Simulation summary

O-deficient site (V_O) with 2 F added, close to the a-HfO₂/a-In₃GaZn₂O₈ interface, 0.5 Å into the a-In₃GaZn₂O₈ from interface 1 by hybrid DFT (HSE06) (remark: one site in one model; a lower structure may be missing; not checked against measurements) => Eb (positive = bound) vs. 2 isolated interstitial F atoms 5.4 Å into a-In₃GaZn₂O₈, EF at the VBM of a-In₃GaZn₂O₈ 4.96 eV, interstitial-F binding energy (positive if bound) relative to 2 separate F_i 5.4 Å into amorphous In₃GaZn₂O₈, Fermi energy at the a-In₃GaZn₂O₈ gap center 4.96 eV